- NbS2, ultrathin sheet, in the MoS2 lattice: revPBE electron work function 5.27 eV
- GeSSe, ultrathin sheet: LDA electron work function 5.75 eV
- MoReS4, sheet: PBE electron work function 4.46 eV
- NbW3S8, ultrathin sheet, uniaxial strain of +2.4% parallel to the shortest primitive vector, no Poisson relaxation: PBE electron work function 5.77 eV
- SnCuO2, ultrathin sheet: MS2 (remark: doubtful) electron work function 4.80 eV
- MnGaAlSe4, ultrathin sheet: PBEsol (remark: doubtful) electron work function 3.86 eV
- TiSTe, ultrathin sheet, uniaxial strain of -1.5% in the sheet plane, transverse to the shortest primitive vector: rSCAN electron work function 5.12 eV
- CoNiO4, ultrathin sheet: WC electron work function 7.79 eV
- NbMoTe4, ultrathin sheet: PBEsol electron work function 5.03 eV
- HfZrSe2Te2, ultrathin sheet, uniaxial Δa/a_0 = +2%, with a the shortest lattice vector: r2SCAN electron work function 5.04 eV
- NiO, sheet: r2SCAN electron work function 4.83 eV
- TaMoTe4, sheet: r2SCAN electron work function 5.06 eV
- SrHfSe6, sheet: r2SCAN (remark: doubtful) electron work function 5.77 eV
- GeSb2Se4, ultrathin sheet, both in-plane lattice constants changed by +0.75%: rev-vdW-DF2 (remark: doubtful) electron work function 5.83 eV
- Nb2ReS6, ultrathin sheet: BLYP electron work function 5.37 eV
- HfPtSeSTe2, ultrathin sheet, in the HfZrSeSTe2 lattice: PBEsol electron work function 4.71 eV
- Zr2WTiSe8, sheet: PBE electron work function 5.01 eV
- Re2SSe3, sheet: PBEsol (remark: doubtful) electron work function 4.16 eV
- Ge2P2Te, sheet, -2.4% biaxial strain in its plane: r²SCAN+D3(BJ) electron work function 5.00 eV
- C, ultrathin sheet: PBE+D3(BJ) (remark: doubtful) electron work function 4.25 eV
- TaNbS2Se2, ultrathin sheet: PBE electron work function 4.97 eV
- SnSeTe, sheet, on the lattice of MoSeTe: HSE06 (remark: doubtful: this k-mesh is coarse for a metal) electron work function 5.82 eV
- NbTe2, sheet: revPBE electron work function 4.55 eV
- Ga2Ge2S5, ultrathin sheet: r2SCAN electron work function 5.47 eV
- ZrSnS2Se2, sheet: PBE (remark: doubtful) electron work function 6.03 eV
- HfTe5, ultrathin sheet: LDA electron work function 4.65 eV
- Y2C2IBr, ultrathin sheet: PBE (remark: doubtful) electron work function 4.54 eV
- Pt2SeTe, sheet, on the lattice of Pt2STe: r2SCAN (remark: doubtful) electron work function 4.66 eV
- BiTaSe4, ultrathin sheet, uniaxial strain of -0.5% in the sheet plane, transverse to the shortest primitive vector: PBEsol electron work function 5.64 eV
- CrBi2S2Te2, sheet, +3% biaxial strain in its plane: PBE (remark: doubtful) electron work function 4.22 eV
- WMoTe2S2, ultrathin sheet, both in-plane lattice constants changed by +1.2%: optB88-vdW electron work function 4.77 eV
- Ta2Se3S, ultrathin sheet: r2SCAN (remark: doubtful) electron work function 5.69 eV